ωB97X-D3(BJ) run on gaseous MgCp(SiH3), name: (cyclopentadienyl)(silyl)magnesium finished: stockholder (Hirshfeld) charge on Mg = 0.46 e, net Hirshfeld charge on the C₅H₅ ligand = -0.19 e, net Hirshfeld charge of the SiH3 fragment = -0.26 e